compound  case  method  remark  initial-state O 1s binding-energy shift (relative to its element's mean in the defect-free film) [eV]  initial-state O 1s binding-energy shift (relative to the same atom without the defect) [eV]
amorphous In-Ga oxide (In:Ga = 2:1)  O atom (neighbours In at 2.05 Å (which has 5 O), In at 2.06 Å (5 O), In at 2.16 Å (6 O); 2.6 Å from the defect) at an O vacancy (charge +2; the missing O was bonded to 4 In; nearest metals In at 2.3 Å, In at 2.4 Å, In at 2.5 Å, In at 2.8 Å and In at 3.0 Å)  DFT (r2SCAN)  not checked against measurements; a learned potential made the glass; without the cell's charged background, about 0.2 eV higher per unit of positive charge; with the core hole its sign may differ  0.76  0.64